When an O atom (bonded to 1 Ga and 2 Zn at 1.79 to 1.94 Å) in amorphous InGaZnO4 (defect-free, quenched sample 8) is calculated with LAK on r2SCAN geometries (remark: such values missed their lab check; a learned potential made the glass; the sign means little, as η is near 1), the quadrupole coupling C_Q of ¹⁷O is -2.78 MHz.
We ran PBEsol ΔSCF on r2SCAN+rVV10 geometries on a C atom (in a molecule with no bond to the surface; bonded to 2 H and 2 C; C-C 1.52 to 1.53 Å) of intact adsorbed BuPO3H2 on low-cristobalite SiO2 (101) facet terminated by single silanols at 4.9/nm² (at a coverage of 0.61/nm²) (remark: its lab check passed, but had no case like this) and found that its core-level C 1s binding energy (from the vacuum level of the adsorbate-free surface, calibrated to one measured line) is 290.36 eV.